With DFT (r2SCAN), we obtain for HfZrMnRh (F-43m, no. 216) a permittivity at 633 nm (ε1) of 2.9 and a permittivity at 633 nm (ε2) of 24. Calculations on Au4SiBi (Cmcm, no. 63) with DFT (r2SCAN) yield an absorption of a small sphere in water (400 to 700 nm) of 15 μm²/μm³ and an absorption of a small sphere in water (700 to 1350 nm) of 3.8 μm²/μm³. Calculations on SnSbO4 (I41md, no. 109) with DFT (r2SCAN) yield a volume of 12.8 Å³ per atom. With DFT (r2SCAN), we obtain for VRu2Ir6 (C2/m, no. 12) a formation energy of -0.19 eV per atom.